First-principles data

With r2SCAN+D4, we obtain for Ta4WSe2 (I4/mmm) a calculated density of 13.57 g/cm³, an E_hull (compound itself excluded from the hull) of 31 meV/atom and an electronic density of states at the Fermi level N(E_F) of 0.58 per eV per atom.
With SCAN, we obtain for Mn2GaN (P63/mmc) a calculated density of 6.87 g/cm³ and an electronic density of states at the Fermi level N(E_F) of 0.42 per eV per atom.
With r²SCAN, we obtain for ScTa2N3 (P63/mmc) a calculated density of 11.59 g/cm³, an E_hull (compound itself excluded from the hull) of 11 meV/atom, an E_coh per atom of 7.40 eV per atom and an electronic density of states at the Fermi level N(E_F) of 0.02 per eV per atom.
In experiments on Mg2SnS4 (Pnma), the density is 3.237 g/cm³ (orthorhombic, single crystal, calculated from X-ray cell). With r²SCAN, we obtain for olivine-type Mg2SnS4 a calculated density of 3.22 g/cm³, an E_hull (compound itself excluded from the hull) of 10 meV/atom and an E_coh per atom of 3.78 eV per atom.
Calculations on CuHg2Be2InTe6 (C2) with r2SCAN+rVV10 yield a calculated density of 6.64 g/cm³, an E_hull (compound itself excluded from the hull) of 14 meV/atom and an E_coh per atom of 2.89 eV per atom.
With r2SCAN+rVV10, we obtain for Ti2VFe6AlSi2 (Immm) a calculated density of 6.97 g/cm³, an E_hull (compound itself excluded from the hull) of 2 meV/atom and an E_coh per atom of 5.26 eV per atom.
With r²SCAN, we obtain for Ni2Sn5 (P4/nmm) a calculated density of 7.90 g/cm³, an E_hull (compound itself excluded from the hull) of 33 meV/atom, an E_coh per atom of 3.75 eV per atom and an electronic density of states at the Fermi level N(E_F) of 0.46 per eV per atom.
Calculations on zirconium diiodide (P63/mmc) with rev-vdW-DF2 yield a calculated density of 6.27 g/cm³.
Calculations on YNi48Rh15 (P-6m2) with r²SCAN yield a calculated density of 9.91 g/cm³, an E_hull (compound itself excluded from the hull) of 58 meV/atom, an E_coh per atom of 4.81 eV per atom and an electronic density of states at the Fermi level N(E_F) of 1.32 per eV per atom.
Calculations on Sc5Ni3 (P4/ncc) with r²SCAN yield a calculated density of 4.56 g/cm³, an E_coh per atom of 4.59 eV per atom and an electronic density of states at the Fermi level N(E_F) of 0.775 per eV per atom.
Calculations on Ba3Rh2O9 (P63/mmc) with r²SCAN yield a calculated density of 6.06 g/cm³, an E_hull (compound itself excluded from the hull) of 32 meV/atom and an E_coh per atom of 4.80 eV per atom.
Calculations on Cs2CaSnI6 (P21/c) with r2SCAN+rVV10 yield a calculated density of 4.36 g/cm³, an E_hull (compound itself excluded from the hull) of 20 meV/atom and an E_coh per atom of 3.04 eV per atom.
With r²SCAN, we obtain for Sc2Os3Al (P63/mmc) a calculated density of 11.55 g/cm³, an E_hull (compound itself excluded from the hull) of 37 meV/atom, an E_coh per atom of 6.49 eV per atom and an electronic density of states at the Fermi level N(E_F) of 0.87 per eV per atom.
Experiment gives HgF2 (Fm-3m) a cohesive energy of 2.25 eV per atom (heats of formation). Calculations on mercuric fluoride (P42/mnm) with r2SCAN+rVV10 yield a calculated density of 8.10 g/cm³, an E_hull (compound itself excluded from the hull) of 80 meV/atom and an E_coh per atom of 2.42 eV per atom.
With r²SCAN, we obtain for TiP-type zirconium monoarsenide (P63/mmc) a calculated density of 6.73 g/cm³, an E_hull (compound itself excluded from the hull) of -221 meV/atom, an E_coh per atom of 5.61 eV per atom and an electronic density of states at the Fermi level N(E_F) of 0.34 per eV per atom.
With r²SCAN, we obtain for calcite-type indium borate a calculated density of 5.50 g/cm³, an E_hull (compound itself excluded from the hull) of -90 meV/atom and an E_coh per atom of 5.68 eV per atom.